Simulation summary

According to r²SCAN, ZrCo2Si2 in I4/mmm, no. 139 has a mass per unit volume of 6.63 g/cc, a ΔE vs. competing phases of -55 meV atom⁻¹ and a DOS(E_F) of 0.42 per eV per atom.

According to vdW-DF-cx, SnSbTe3 in P21/m, no. 11 has a mass per unit volume of 6.55 g/cc, a ΔE vs. competing phases of 21 meV atom⁻¹ and a DOS(E_F) of 0.49 per eV per atom.

According to optB86b-vdW, Nb2PtTe6 in C2/m has a mass per unit volume of 8.05 g/cc, a ΔE vs. competing phases of 30 meV atom⁻¹ and a DOS(E_F) of 0.47 per eV per atom.

At the r2SCAN+U level, rutile-type chromium dioxide shows a mass per unit volume of 4.90 g/cc, a ΔE vs. competing phases of -26 meV atom⁻¹ and a DOS(E_F) of 0.14 per eV per atom. In the lab, CrO2 (P42/mnm) shows a density of 4.83 g/cm³ (rutile).